Simulation summary

| Compound | Space group | System | Functional | Remark | Result | measured |
|---|---|---|---|---|---|---|
| MoNiB₂ | Pnma, orthorhombic | - | r²SCAN | - | shear modulus μ 161 GPa; Young's modulus (Y) 411 GPa | - |
| WMo2 | Fmmm | (001) surface, slab: large | RPBE | - | DFT (RPBE) adsorption energy for C* 1.41 eV; DFT (RPBE) adsorption energy for O* -1.49 eV; RPBE adsorption energy difference E_ads(C) − E_ads(O) 2.91 eV | - |
| CaCo₂Ge₂ | I4/mmm, tetragonal | (105) slab | r²SCAN | - | γ_surf 1.25 J m-2 | - |
| InSiSe₃ | P3̄1m, trigonal | neutral In vacancy defect, In-rich limit | r²SCAN+rVV10 | - | defect formation enthalpy ΔHf 4.32 eV | - |
| SrIn2 | P63/mmc | (10-13) surface | r²SCAN+rVV10 | - | γ_surf 0.90 J m-2 | - |
| Sc₂Co₂Al | Immm, orthorhombic | (001) slab | r²SCAN | on (001), next to Co and Sc | r2SCAN dissociative adsorption energy of H₂ (adjacent fragments) -1.39 eV | - |
| La₂Mn₃ZnGe₄ | P4₂/mcm, tetragonal | - | r²SCAN | - | ΔHf -0.62 eV atom⁻¹ | - |
| Na₄NpO₅ | I4/m, tetragonal | - | r²SCAN+U | - | B0 56 GPa | - |
| pyrochlore bismuth pyrostannate | - | (110) slab | band alignment (HSE06, as a correction to r²SCAN+rVV10) | the crystal distorts in a learned potential | HER driving force of conduction-band electrons at pH 7 from HSE06 0.99 eV; depth of the valence band edge below the water oxidation level at pH 7 with the HSE06 hybrid functional 1.62 eV; HSE06 limiting driving force for water splitting at pH 7 on the most stable surface 0.99 eV | - |
| Cu3AsSeS3 | Cm | - | HSE06 | - | valence-band Nv*K* at the HSE06 level 1.7; HSE06 hole effective mass along the lightest direction 0.50 m_e; HSE06-calculated hole mass mh along the highest-mass direction 1.55 m_e; smallest HSE06-calculated vertical energy distance from the hole band to the next band near the VB edge 0.03 eV; assured hole complexity factor calculated with the HSE06 hybrid functional 1.7; assured valence-band density of states effective mass at the HSE06 level 1.02 m_e | - |
| Mg2SnS4 | Pnma | - | r²SCAN+rVV10 | - | ρ 3.25 g/cm³; decomposition energy ΔEd (compound minus competing phases) 20 meV/atom; cohesive energy 3.95 eV atom⁻¹ | density 3.237 g/cm³ (orthorhombic, single crystal, calculated from X-ray cell) |
| Bi₅CuS₈ | C2, monoclinic | (201) slab | r²SCAN+rVV10 | - | γ_surf 0.47 J m-2 | - |
| Rb₂SiAs₂ | Ibam, orthorhombic | - | the study of doping limits (r²SCAN, against HSE06's band edges) | - | E_CBM − E_pin for n-type doping -0.10 eV; p-type Fermi-level pinning energy above the valence-band maximum -1.09 eV | - |
| KGe₃As₃ | Pnma, orthorhombic | - | r²SCAN | - | ΔHf -0.26 eV atom⁻¹ | - |
| Ba2Sn3O8 | C2/m | - | a learned potential, harmonic, on a structure that the potential relaxed and DFT didn't | - | MLIP-predicted lowest ω_opt(Γ) (< 0 if imaginary) 97 cm-1; highest zone-centre mode wavenumber from an ML force field neglecting LO/TO splitting 639 cm-1; lowest vibrational wavenumber among modes that double the unit cell (machine-learned force field, negative when imaginary) 47 cm-1; largest imaginary phonon frequency from a machine-learning potential (given as negative, 0 if none) 0 cm-1; MLIP maximum phonon frequency 669 cm-1; average phonon frequency from a machine-learning interatomic potential 331 cm-1 | - |
| Li₂SrBi₂ | P4/nmm, tetragonal | - | r²SCAN+rVV10 | - | ΔHf -0.77 eV atom⁻¹ | - |
| MnIn₃₁Sn₁₆Se₁₆ | P2, monoclinic | - | r²SCAN+rVV10 | - | atomic volume 32.3 A^3/atom | - |
| RbCu₅S₃ | Pmma, orthorhombic | elements: metals | r²SCAN+rVV10 | another defect is cheaper | formation energy of the most stable exchange antisite pair 3.33 eV | - |
| CaTa₃NbO₁₁ | P6₃22, hexagonal | - | r²SCAN | - | calculated energy band gap 3.70 eV | - |
| Hf₃Ir | I4̄2m, tetragonal | interstitial Be | r²SCAN | - | binding energy of a single interstitial Be atom -1.21 eV; lattice volume expansion due to a single beryllium interstitial 11.5 Å3; Δμ_tot of the cell upon incorporation of a single Be atom -1.02 Bohr magnetons | - |
| SmTiCo₁₁ | Imm2, orthorhombic | (100) slab | r²SCAN | - | WF 4.00 eV | - |
| eta-Fe₅Si₃ | - | - | r²SCAN+rVV10 | - | degree of elongation of the equilibrium particle shape 1; flatness of the equilibrium crystal habit 1.177; percentage area of the main crystallographic form in the equilibrium habit 36 %; surface energy weighted by Wulff facet area fractions 2.28 J m-2; 5 nm particle formation energy -0.057 eV atom⁻¹; Wulff shape sphericity Ψ 0.96 | - |
| tetrafluorosilane | I4̄3m, cubic | - | r²SCAN+rVV10 | - | ρ 2.40 g/cm³; decomposition energy ΔEd (compound minus competing phases) -3327 meV/atom; cohesive energy 5.07 eV atom⁻¹ | density 2.18 g/cm³ |
| Bi2TeO6 | Cmce | - | r²SCAN+rVV10 | - | ΔHf -1.34 eV atom⁻¹ | - |
| Bi8Te3 | R-3m | - | r²SCAN | - | atomic volume 36.3 A^3/atom | - |
| HfZr₄TiSi₄ | P4/m, tetragonal | - | r²SCAN | - | calculated energy band gap 0.00 eV | - |
| Sc4C2Se | R-3m | - | r²SCAN | - | atomic volume 17.1 A^3/atom | - |
| Ti₅N₂ | C2/c, monoclinic | tin dissolved at low concentration | r²SCAN | - | solution energy of Sn relative to its pure element 1.54 eV; E_sol(Sn) at the solubility limit 2.86 eV; V(cell with one Sn solute) − V(pristine cell) 4.1 Å3 | - |
| La₂InGe₂ | P4/mbm, tetragonal | - | r²SCAN | - | shear modulus μ 36 GPa; Young's modulus (Y) 90 GPa | - |
| In₂GeSe | I4̄2d, tetragonal | - | r²SCAN | - | high-frequency dielectric constant ε∞ (r2SCAN) 12.81 | - |
| Sr₃In₂P₄ | Pnnm, orthorhombic | - | r²SCAN+rVV10 | - | magnetic moment per atom 0.00 μB per atom | - |
| CaPd₂Si | Pnma, orthorhombic | - | r²SCAN | - | magnetic moment per atom 0.00 μB per atom | - |